Simulation summary

1. orthorhombic lithium cuprate(010) surface (space group Immm), film 7.4 angstroms in thickness: DFT (PBE) work function 3.32 eV
2. hexagonal MoSTe (space group P6<sub>3</sub>mc), two-dimensional crystal, 3-layer-thick film: DFT-LDA (remark: doubtful) work function 3.58 eV
3. orthorhombic Ca<sub>3</sub>Au(010) surface (space group Pnma), film 9.7 angstroms in thickness: r2SCAN meta-GGA work function 2.68 eV
4. trigonal Cd<sub>3</sub>S<sub>2</sub>Te(11-20) surface (space group P-3m1), film 6.0 angstroms in thickness: rev-vdW-DF2 work function 5.01 eV
5. orthorhombic cobalt monoboride(001) surface (space group Pnma), film 7.8 angstroms in thickness: DFT (PBE) work function 5.07 eV
6. CoNiSi<sub>4</sub>, thin film exposing the (100) face, approx. thickness: 8 Å, orientation: {110} (parent cubic basis), substitution: Ir for outermost Co: DFT-LDA work function 5.12 eV
7. YPbPS, thin film exposing the (110) face, film thickness ~12 Å, plane indexed on the ordered lattice, Bi replacing the outermost Y atoms: DFT (PBE) work function 3.66 eV
8. rhombohedral GeSiC<sub>2</sub>(11-20) surface (space group R3m), film 6.4 angstroms in thickness: DFT (PBE) work function 4.72 eV
9. trigonal Co<sub>3</sub>ZnSi<sub>5</sub>(11-20) surface (space group P3m1), film 3.8 angstroms in thickness: DFT (PBE) work function 4.69 eV
10. Ca2CuO2Br2, neutral Ca vacancy in a sheet, 28-atom cell: PBE+D4 (remark: doubtful) work function 6.17 eV
11. cubic ReSTe(001) surface (space group F-43m), film 15.0 angstroms in thickness: DFT-LDA work function 4.85 eV
12. tungsten diselenide, Nb-for-W substitution (NbW) in a sheet, doped with 25% niobium: DFT-LDA work function 5.54 eV